Simulation summary

Formula, Space group, Method, Remark, Result
ordered GaSe₀.₇₅S₀.₂₅, "P3m1, no. 156", LDA, -, formation enthalpy -0.6 eV per atom
InB₂Sb₃, "Imm2, no. 44", SCAN, doubtful, density of states within about 0.2 eV of the Fermi energy 0.065 states/eV per atom